Simulation summary

| Formula | Case | Functional | Remark | Result |
|---|---|---|---|---|
| SiHCl3(a) → SiCl3(a) + H(a) on the Mo(111) facet | - | harmonic transition-state theory on rev-vdW-DF2 | this method missed its lab check on barriers; it probably has a faster way to split; the saddle is mainly another motion than the bond's breaking; further bonds break past the saddle | decadic logarithm of the forward rate coefficient in s⁻¹ at 200 °C 12.6; decadic logarithm of the forward rate coefficient in s⁻¹ at 300 °C 12.6; decadic logarithm of the forward rate coefficient in s⁻¹ at 400 °C 12.6; log10 kb (s⁻¹ per site, unit coverages) at 300 °C -8.6; log10 of the reaction probability per incident gas molecule at 300 °C 0.0 |
| reaction Ni(Cp)* → Ni* + (Cp)* on Si-terminated NiSi2(111) | - | harmonic transition-state theory on optB88-vdW//rev-vdW-DF2 | the same calculation in rev-vdW-DF2 missed its lab check on barriers | decadic logarithm of the forward rate coefficient in s⁻¹ at 200 °C 8.0; decadic logarithm of the forward rate coefficient in s⁻¹ at 300 °C 8.9; decadic logarithm of the forward rate coefficient in s⁻¹ at 400 °C 9.5; log10 kb (s⁻¹ per site, unit coverages) at 300 °C 10.3 |
| the reaction Ru(acac)3* → Ru(acac)2* + acac* on Ru(10-15) | acac: acetylacetonate | harmonic transition-state theory on optB88-vdW//rev-vdW-DF2 | the same calculation in rev-vdW-DF2 missed its lab check on barriers; the barrier may be too low, as DFT didn't follow the whole path; the barrier may be far too high, as the path may not begin at the reactant's lowest pose | decadic logarithm of the forward rate coefficient in s⁻¹ at 200 °C 5.5; decadic logarithm of the forward rate coefficient in s⁻¹ at 300 °C 6.7; decadic logarithm of the forward rate coefficient in s⁻¹ at 400 °C 7.6; log10 kb (s⁻¹ per site, unit coverages) at 300 °C -7.1; log10 of the reaction probability per incident gas molecule at 300 °C 0.0 |
| AlI2(a) → AlI(a) + I(a) on CoAl(110)-Al/Co | - | harmonic transition-state theory on optB88-vdW//rev-vdW-DF2 | the same calculation in rev-vdW-DF2 missed its lab check on barriers; a bond is so stretched that an adsorbate may be little more than its pieces | decadic logarithm of the forward rate coefficient in s⁻¹ at 200 °C 11.1; decadic logarithm of the forward rate coefficient in s⁻¹ at 300 °C 11.4; decadic logarithm of the forward rate coefficient in s⁻¹ at 400 °C 11.6 |
| SiFI2* → SiI2* + F* on the Si/Ti-terminated C54-TiSi2(131) surface (lattice parameters a < b < c) | - | harmonic transition-state theory on RPBE//rev-vdW-DF2 | the barrier may be far too high, as the path may not begin at the reactant's lowest pose; further bonds break past the saddle | decadic logarithm of the forward rate coefficient in s⁻¹ at 200 °C 8.5; decadic logarithm of the forward rate coefficient in s⁻¹ at 300 °C 9.2; decadic logarithm of the forward rate coefficient in s⁻¹ at 400 °C 9.7; log10 kb (s⁻¹ per site, unit coverages) at 300 °C 6.9 |
| reaction TiCpCl3* + H* → TiCl3* + CpH* on Al-terminated Al3Ti(110) | - | harmonic transition-state theory on r2SCAN+rVV10//rev-vdW-DF2 | the same calculation in rev-vdW-DF2 missed its lab check on barriers; may include the slab's own magnetism; the path may rise further; a lower minimum lies just before the saddle; only an estimate, as no saddle converged | log₁₀(k1/s⁻¹), forward step, per site with θ = 1 for each adsorbed reactant, T = 200 °C 11.2; log₁₀(k1/s⁻¹), forward step, per site with θ = 1 for each adsorbed reactant, T = 300 °C 11.2; log₁₀(k1/s⁻¹), forward step, per site with θ = 1 for each adsorbed reactant, T = 400 °C 11.3 |
| WH2(a) → WH(a) + H(a) on the W(110) facet | - | harmonic transition-state theory on r2SCAN+rVV10//rev-vdW-DF2 | the same calculation in rev-vdW-DF2 missed its lab check on barriers | decadic logarithm of the forward rate coefficient in s⁻¹ at 200 °C 7.8; decadic logarithm of the forward rate coefficient in s⁻¹ at 300 °C 8.7; decadic logarithm of the forward rate coefficient in s⁻¹ at 400 °C 9.4; log10 kb (s⁻¹ per site, unit coverages) at 300 °C 10.2 |
| SiCH2CHCH2(ads) → CH2CHCH2(ads) + Si(ads) on CoSi(100) (Co/Si termination) | - | harmonic transition-state theory on rev-vdW-DF2 | this method missed its lab check on barriers | decadic logarithm of the forward rate coefficient in s⁻¹ at 200 °C 3.8; decadic logarithm of the forward rate coefficient in s⁻¹ at 300 °C 5.3; decadic logarithm of the forward rate coefficient in s⁻¹ at 400 °C 6.3; log10 kb (s⁻¹ per site, unit coverages) at 300 °C 5.4 |
| reaction Rh(acac)(CO)2* → Rh(acac)(CO)* + CO* on Rh(111) | acac: acetylacetonate | harmonic transition-state theory on r2SCAN+rVV10//rev-vdW-DF2 | the same calculation in rev-vdW-DF2 missed its lab check on barriers; the slab's lower magnetic state isn't used | decadic logarithm of the forward rate coefficient in s⁻¹ at 200 °C 10.6; decadic logarithm of the forward rate coefficient in s⁻¹ at 300 °C 11.1; decadic logarithm of the forward rate coefficient in s⁻¹ at 400 °C 11.4; log10 kb (s⁻¹ per site, unit coverages) at 300 °C 9.9; log10 of the reaction probability per incident gas molecule at 300 °C 0.0 |
| surface reaction CH3N(CH3)CHC(CH2)O* → CH3N(CH2)CHC(CH2)O* + H* on the Ni-terminated δ-Ni2Si(100) surface (axes b < a < c) | - | harmonic transition-state theory on rev-vdW-DF2 | this method missed its lab check on barriers | decadic logarithm of the forward rate coefficient in s⁻¹ at 200 °C 3.8; decadic logarithm of the forward rate coefficient in s⁻¹ at 300 °C 5.5; decadic logarithm of the forward rate coefficient in s⁻¹ at 400 °C 6.6; log10 kb (s⁻¹ per site, unit coverages) at 300 °C 7.4 |
| the reaction Rh(CH3NC(CH2)NCH3)* → Rh* + CH3NC(CH2)NCH3* on Si-terminated MnP-type RhSi(011) (axes b < a < c) | - | harmonic transition-state theory on RPBE//rev-vdW-DF2 | no saddle was found on the path | decadic logarithm of the forward rate coefficient in s⁻¹ at 200 °C 6.2; decadic logarithm of the forward rate coefficient in s⁻¹ at 300 °C 7.7; decadic logarithm of the forward rate coefficient in s⁻¹ at 400 °C 8.7; log10 kb (s⁻¹ per site, unit coverages) at 300 °C 13.1 |
| the reaction H2O* → OH* + H* on Si-terminated tetragonal MoSi2(112) precovered with 7.3 O per nm² | 1.24 nm² cell | harmonic transition-state theory on r2SCAN+rVV10//rev-vdW-DF2 | the same calculation in rev-vdW-DF2 missed its lab check on clean surfaces' barriers; the surface itself rearranges; the layer rearranges into a lower form than its reference; the layer has a lower arrangement that the search missed; the barrier may be too high, as the path starts above the reactants' lowest state; counts from the reactant's rearranged layer; the top may be too high, as its layer is in a higher form than the reactant's; may include a further rebuilding of the surface | decadic logarithm of the forward rate coefficient in s⁻¹ at 200 °C 4.0; decadic logarithm of the forward rate coefficient in s⁻¹ at 300 °C 5.7; decadic logarithm of the forward rate coefficient in s⁻¹ at 400 °C 6.8; log10 kb (s⁻¹ per site, unit coverages) at 300 °C -9.3 |
| the reaction CH2CHC* → CHCHC* + H* on Ir(111) | - | harmonic transition-state theory on rev-vdW-DF2 | this method missed its lab check on barriers | decadic logarithm of the forward rate coefficient in s⁻¹ at 200 °C 6.8; decadic logarithm of the forward rate coefficient in s⁻¹ at 300 °C 7.9; decadic logarithm of the forward rate coefficient in s⁻¹ at 400 °C 8.7; log10 kb (s⁻¹ per site, unit coverages) at 300 °C 7.7 |
| the reaction AlH2(N(CH3)2)* → AlH2* + N(CH3)2* on Al-terminated Al3Ta(110) | - | harmonic transition-state theory on RPBE//rev-vdW-DF2 | - | decadic logarithm of the forward rate coefficient in s⁻¹ at 200 °C 3.7; decadic logarithm of the forward rate coefficient in s⁻¹ at 300 °C 5.4; decadic logarithm of the forward rate coefficient in s⁻¹ at 400 °C 6.6; log10 kb (s⁻¹ per site, unit coverages) at 300 °C 8.9; log10 of the reaction probability per incident gas molecule at 300 °C -0.2 |
| AlH(CH3)F(a) → Al(CH3)F(a) + H(a) on RhAl(110)-Al/Rh | - | harmonic transition-state theory on optB88-vdW//rev-vdW-DF2 | the same calculation in rev-vdW-DF2 missed its lab check on barriers | decadic logarithm of the forward rate coefficient in s⁻¹ at 200 °C 12.9; decadic logarithm of the forward rate coefficient in s⁻¹ at 300 °C 13.1; decadic logarithm of the forward rate coefficient in s⁻¹ at 400 °C 13.1; log10 kb (s⁻¹ per site, unit coverages) at 300 °C 13.1; log10 of the reaction probability per incident gas molecule at 300 °C 0.0 |
| surface reaction Al(CH3)I* → Al(CH3)* + I* on the Al-terminated γ-TiAl(110) surface | - | harmonic transition-state theory on optB88-vdW//rev-vdW-DF2 | the same calculation in rev-vdW-DF2 missed its lab check on barriers | decadic logarithm of the forward rate coefficient in s⁻¹ at 200 °C 12.2; decadic logarithm of the forward rate coefficient in s⁻¹ at 300 °C 12.2; decadic logarithm of the forward rate coefficient in s⁻¹ at 400 °C 12.2; log10 kb (s⁻¹ per site, unit coverages) at 300 °C 11.6 |